First-principles data

Task: estimate the HSE06-D3(BJ) on r²SCAN+rVV10 geometries result for parallel bilayer WSe₂ on the sliding pathway with initial state AbA BcB and final state AbA CaC (anion sites in capitals, lowest plane first, at a biaxial strain of +2%) (remark: not checked against measurements).
Answer: change in the electrostatic potential step (vacuum above minus below) 101.6 mV and switchable 2D polarization (half the magnitude of the change in the vertical dipole per area) 0.450 pC/m